Simulation summary

## Fe5Si3 (space group P6_3/mcm, no. 193), under biaxial strain of -1% in the (0001) plane
CHGNet 0.3.0 (machine-learned potential) results
strain energy: 1.716 meV/atom
average in-plane stress (σxx + σyy)/2 (tensile > 0): -2.166 GPa

## CoMoS2Se2, atomically thin sheet, in-plane uniaxial ε = +1.5%, ⊥ shortest lattice translation
GGA-PBE results
vacuum work function: 4.92 eV

## PtNi3Si4 (space group Pm, no. 6)
GGA-PBE results
lattice parameter a: 5.279 Å
b lattice parameter: 3.433 Å
lattice parameter c: 5.754 Å
mass density: 7.700 g cm⁻³
average nearest-neighbor distance ⟨dNN⟩: 2.322 Å
interaxial angle β in the conventional cell: 90.22 °

## ScInAl2N4 (space group P2/m, no. 10), under biaxial strain of -1% in the (001) plane
GGA-PBE results
lattice parameter a: 5.240 Å
b lattice parameter: 3.054 Å
lattice parameter c: 5.381 Å
mass density: 5.501 g cm⁻³
average nearest-neighbor distance ⟨dNN⟩: 2.113 Å
shortest Al–neighbor distance in the first coordination shell: 2.068 Å

## PbZnSSe (space group P4/mmm, no. 123)
LDA results
density of states N(E) averaged over approximately EF ± 0.2 eV: 0.228 states/eV per atom
average Fermi velocity: 6.955 10⁵ m/s

## YIn2Ga9N12 (space group P1, no. 1), under biaxial strain of +3% in the (010) plane
GGA-PBE results
average volume per atom: 13.4 A^3/atom

## L12 scandium trialuminide
GGA-PBEsol results
density of states N(E) averaged over approximately EF ± 0.2 eV: 0.329 states/eV per atom
average Fermi velocity: 7.163 10⁵ m/s
Voigt–Reuss–Hill shear modulus: 73.28 GPa
VRH Young's modulus: 173.6 GPa
C11: 184.9 GPa
C12: 44.99 GPa
lab value: shear modulus = 68 GPa (L1_2, 298 K), Young's modulus = 166 GPa (L1_2, 298 K)

## CdZnSe2 (space group P-3m1, no. 164)
LDA results
hole effective mass (harmonic mean over directions): 0.749 m0

## Ga3Al3NSb5 (space group P3m1, no. 156)
GGA-PBE results
E_f: -0.03 eV per atom

## CoPtNi6 (space group Fm-3m, no. 225)
LDA results
remark: doubtful: it includes the strain energy of another functional's geometry
E_f: 0.01 eV per atom

## ScInSi2O7 (space group C2, no. 5), under biaxial strain of +2% in the (010) plane
SevenNet-l3i5 (machine-learned potential) results
strain energy: 7.169 meV/atom
average in-plane stress (σxx + σyy)/2 (tensile > 0): 4.685 GPa

## TaTi3Si4 (space group Pmmm, no. 47), -3% [001] uniaxial strain
GGA-PBEsol results
average volume per atom: 14.5 A^3/atom